Computed values

Calculations on an unsupported orthorhombic TiO2(001) film (α-PbO2 type, Pbcn, 2 cation layers) (clean slab, indexed to a 4.5 × 5.5 × 4.9 Å bulk cell) with PBEsol on r²SCAN+rVV10 geometries (remark: not checked against measurements; the film left that phase as it relaxed, and what it became depends on the search; these methods wrongly put other TiO2 phases below rutile) yield a total energy minus that of the bulk rutile (P42/mnm) phase of 777.2 meV per cation.